At the RPBE ΔSCF on r²SCAN+rVV10 geometries level, a surface Ru atom (bonded to 9 Ru, and to N of the adsorbate; 1.2 Å below the adsorbate-free surface's top heavy atom) beside reacted N2O (split into N2 (on Ru) and O (on Ru)) on (0001) face of ruthenium with 25% of its hcp hollows filled by oxygen in a 2×2 superstructure (coverage 0.99 per nm²) (remark: other products may be lower) shows a BE(Ru 3d5/2) relative to the Fermi edge with single-line experimental calibration of 279.84 eV and a Ru 3d5/2 core-level shift with respect to the substrate line of -0.16 eV. At the r²SCAN ΔSCF on r²SCAN+rVV10 geometries level, a surface Ru atom (bonded to 6 Al and 4 Ru, and to S of the adsorbate; 0.1 Å above the adsorbate-free surface's top heavy atom; one of 2 alike) beside intact adsorbed MeSH on bare RuAl(110) (coverage 1.00 per nm²) (remark: its lab check passed, but had no case like this; its calibration, in a metal, may not carry over; at best metastable, as a reacted form is lower) shows a BE(Ru 3d5/2) relative to the Fermi edge with single-line experimental calibration of 278.89 eV.